low-density a-InGaZnO4 model with ρ = 5.53 g·cm⁻³, O atom (bonded to 3 Ga; 3.86 Å from the defect) at interstitial H (charge +1; as a hydroxyl; nearest metals In at 2.6 Å, Ga at 2.6 Å, In at 3.0 Å, Ga at 3.0 Å and Zn at 3.5 Å)
functional: HSE06 on r2SCAN geometries
remark: such values missed their lab check; a learned potential made the glass; includes a lasting rearrangement of the glass
quadrupole coupling C_Q of ¹⁷O: 4.94 MHz